Computed values

Within r2SCAN+rVV10, orthorhombic Sr2OTe (No. 63) is found to have a bulk modulus B0 of 45 GPa.

tetragonal Rh3NiTi4 (No. 123) was studied in DFT-r2SCAN, where its bulk modulus B0 equals 198 GPa.

trigonal Zn2Ni3Sb (No. 164) was studied in DFT-r2SCAN, where its bulk modulus B0 equals 153 GPa.

tetragonal Co2MgGe2 (No. 139) was studied in DFT-r2SCAN, where its bulk modulus B0 equals 127 GPa.